Computed values

At the HSE06 level, Zn substituting for Hg in AgHg2AlTe4 (I-42m) (1 in 8) shows a theoretical largest Eg near the Fermi energy of 1.035 eV and a theoretical energy of the lowest unoccupied state relative to the highest occupied state of 1.035 eV.

According to EAM (force field), a (001)-oriented orthorhombic Mo₆W₅Ta surface (No. 71) (film 13.4 angstroms in thickness) has a surface energy σ of 2.38 J/m^2.

At the SevenNet-l3i5 (machine-learned potential) level, a (100)-oriented orthorhombic Ti₂C surface (No. 62) (film 19.8 angstroms in thickness) shows a surface energy σ of 2.18 J/m^2.

According to PBEsol, monoclinic CoLaC (No. 14) has a min. optical phonon freq. at Γ (imag. as negative) of 73.27 cm⁻¹.

According to MACE-MPA-0 (machine-learned potential), Y4Cu3AgSe8 (P3m1) has a K0 of 59 GPa.

At the r2SCAN level, trigonal GaAl₂In₃As₃Sb₃ (No. 157) shows a polycrystalline shear modulus in the Voigt-Reuss-Hill approximation of 30.17 GPa, an aggregate Young's modulus Y (VRH) of 76.77 GPa, an energy relative to the composition-weighted average of InGaAsSb and InAlAsSb in their P3m1 forms of 0.746 meV atom⁻¹, a polycrystalline Poisson's ratio ν (Hill average) of 0.272, an empirically estimated Vickers hardness of 4.555 GPa and a polycrystalline longitudinal sound velocity of 4.358 km s⁻¹.

According to PBEsol, monoclinic Ni₂CuPtFe (No. 6) has a theoretical density of 11.97 g/cc, a mean NN distance of 2.481 angstrom, a lattice parameter a of 4.499 angstrom, a unit cell dimension b of 2.595 angstrom, a c of 10.37 angstrom and a conventional unit-cell parameter β of 98.39 deg.

According to MACE-MPA-0 (machine-learned potential), neutral antisite copper on the scandium sublattice (6-fold site) in monoclinic Cu₂Sc₃CsTe₆ (No. 12) (36 atoms per supercell, pure elements as reference) has an E_f of 3.75 eV.

According to r2SCAN, indium on the zinc site in rhombohedral ordered Mg₀.₅Zn₀.₅Sc₂O₄ (No. 160) (on 1 of 4 sublattice sites) has a substitutional energy of 1.67 eV.

According to HSEsol, monoclinic ordered In₀.₇₅Ga₀.₂₅P₀.₂₅As₀.₇₅ (No. 8) has a theoretical direct band gap of 0.537 eV.

According to LDA, Hf2PdSi2 (Immm) has a DOS near EF (about ±0.2 eV) of 0.555 states/eV per atom.

At the PBEsol level, Y6UO12 (R-3) shows a theoretical largest Eg near the Fermi energy of 1.987 eV and a theoretical energy of the lowest unoccupied state relative to the highest occupied state of 1.987 eV.

According to r2SCAN, tetragonal Ag₂MgBa₂ (No. 127) has a lattice parameter a of 8.494 angstrom and a c of 4.666 angstrom.

According to HSEsol, a (101)-oriented tetragonal Ga₃Ni₂Co surface (No. 123) (film 10.7 angstroms in thickness) has a DOS near EF (about ±0.2 eV) of 0.301 states/eV per atom.

At the r²SCAN+SOC level, a (100)-oriented tetragonal Au₃Hf₂ surface (No. 129) (film 5.3 angstroms in thickness) (remark: doubtful: it includes the strain energy of another functional's geometry) shows a surface energy σ of 2.08 J/m^2.

According to OFR2, gallium on the aluminum site (site 2 of 3) in rhombohedral Al₃NiPt₂ (No. 160) (16.7% Ga substitution) has a DOS near EF (about ±0.4 eV) of 0.496 states/eV per atom.